Computed values

4H-carborundum, vacancy–hydrogen defect pair (Vac_C–H_i), on the quasi-cubic site of C, net spin 1 μB at charge 0 and 0 μB at charge -1 by DD-r2SCAN + one-dimensional multiphonon theory with HSE06 coupling (remark: such values missed their lab check badly, and real capture can be far faster) => electron trapping cross-section at 300 K, direct multiphonon mechanism, trap charge 0 before capture 8.4e-16 cm²
diamond cubic elemental silicon [Fd-3m, #227], gallium–iron defect pair (Ga_Si–Fe_i), net spin 4 μB at charge +1 and 3 μB at charge 0 by HSE06 + one-dimensional multiphonon theory (remark: the carrier changes its orbital on the way; from an extrapolated curve; other routes probably dominate; such values missed their lab check badly, and real capture can be far faster) => direct non-radiative multiphonon capture cross-section for holes at 300 K, defect initially in charge state 0 1.1e-17 cm², direct non-radiative multiphonon capture cross-section for holes at 150 K, defect initially in charge state 0 4.7e-18 cm², direct non-radiative multiphonon capture cross-section for holes at 450 K, defect initially in charge state 0 1.8e-17 cm², hole capture coefficient Cp at 300 K by direct multiphonon capture, initial charge state 0 1.7e-10 cm³/s, activation energy of the hole capture cross section near 300 K for charge state 0 0.03 eV
α-aluminium oxide [R-3c, #167], oxygen divacancy (VO–VO), net spin 1 μB at charge -1 and 0 μB at charge -2 by DD-r2SCAN + one-dimensional multiphonon theory with HSE06 coupling (remark: such values missed their lab check badly, and real capture can be far faster) => electron trapping cross-section at 300 K, direct multiphonon mechanism, trap charge -1 before capture 5.2e-16 cm²
anatase (titania), copper substituting for titanium (CuTi), net spin 2 μB at charge -1 and 1 μB at charge -2 by HSE06 + one-dimensional multiphonon theory (remark: the carrier changes its orbital on the way; from an extrapolated curve; other routes probably dominate; such values missed their lab check badly, and real capture can be far faster) => electron trapping cross-section at 300 K, direct multiphonon mechanism, trap charge -1 before capture 1.2e-19 cm², electron trapping cross-section at 150 K, direct multiphonon mechanism, trap charge -1 before capture 5.3e-20 cm², electron trapping cross-section at 450 K, direct multiphonon mechanism, trap charge -1 before capture 2.5e-19 cm², electron capture coefficient Cn at 300 K by direct multiphonon capture, initial charge state -1 1.5e-12 cm³/s, activation energy of the electron capture cross-section near 300 K, charge state -1 0.04 eV
beta-gallia, nitrogen–vacancy defect pair (NO–VO), on the O site with 4 Ga neighbours at a mean 2.01 Å and the O site with 4 Ga neighbours at a mean 2.01 Å, net spin 1 μB at charge +2 and 0 μB at charge +1, in a metastable form at charge +2 by HISS + one-dimensional multiphonon theory with HSE06 coupling (remark: other routes probably dominate; depends on where the coupling is taken; such values missed their lab check badly, and real capture can be far faster) => electron trapping cross-section at 300 K, direct multiphonon mechanism, trap charge +2 before capture 2.4e-21 cm²
wurtzite gallium(III) nitride, germanium–vacancy defect pair (GeGa–VGa), net spin 3 μB at charge +1 and 2 μB at charge 0 by DD-r2SCAN + one-dimensional multiphonon theory with HSE06 coupling (remark: the spin is unsure; the carrier changes its orbital on the way; from an extrapolated curve; such values missed their lab check badly, and real capture can be far faster) => direct non-radiative multiphonon capture cross-section for holes at 300 K, defect initially in charge state 0 1.1e-16 cm²
InGaZnO4 [P2/m], Al on Zn's site next to Li on Zn's site, with its cations ordered, net spin 1 μB at charge +1 and 0 μB at charge 0 by HSE06 + one-dimensional multiphonon theory (remark: from an extrapolated curve; other routes probably dominate; such values missed their lab check badly, and real capture can be far faster) => direct non-radiative multiphonon capture cross-section for holes at 300 K, defect initially in charge state 0 3e-20 cm², direct non-radiative multiphonon capture cross-section for holes at 150 K, defect initially in charge state 0 7.6e-23 cm², direct non-radiative multiphonon capture cross-section for holes at 450 K, defect initially in charge state 0 3.1e-19 cm², hole capture coefficient Cp at 300 K by direct multiphonon capture, initial charge state 0 2.4e-13 cm³/s, activation energy of the hole capture cross section near 300 K for charge state 0 0.18 eV
HfZrO4 [Pc], C on O's site next to interstitial H, on the O site with 2 Hf + 1 Zr neighbours at a mean 2.11 Å, net spin 1 μB at charge 0 and 0 μB at charge -1, in a metastable form at charge -1 by r2SCAN + one-dimensional multiphonon theory with HSE06 coupling (remark: one charge is never the lowest (negative U); the host also self-traps holes; from an extrapolated curve; other routes probably dominate; depends on where the coupling is taken; such values missed their lab check badly, and real capture can be far faster) => direct non-radiative multiphonon capture cross-section for holes at 300 K, defect initially in charge state -1 1.3e-15 cm²